vacuum-separated ZrO2 (101) slab containing 6 cation planes and constructed from the tetragonal structure (space group P42/nmc), indexing cell: 3.6 × 3.6 × 5.2 Å, surfaces: bare, defects per 45 Å² cell: 2 In_Zr and 1 V_O, dopant position: outermost cation layer by PBEsol on r2SCAN+rVV10 geometries (remark: not checked against measurements) -> solution energy per In, taking up bixbyite In2O3 and giving off monoclinic ZrO2 0.091 eV per In, doping-induced shift of the dopant-side vacuum level relative to the far-side vacuum level -0.09 eV